We ran hybrid DFT (HSE06) on interstitial N in TaON (C2/m) (remark: further charges may be stable) and found that its E(+1/+3) - E_VBM is 1.55 eV, its E_CBM - E(+1/+3) is 1.83 eV, its E(-1/+1) - E_VBM is 1.89 eV and its E_CBM - E(-1/+1) is 1.49 eV.